Crystal, Theory, K (uniform strain) [GPa], Static dielectric constant, Density [g cm⁻³]
chabazite-type SiO2 with 4 bridging CF2 groups, the DFT code (rVV10), 32.9, 3.31, 1.84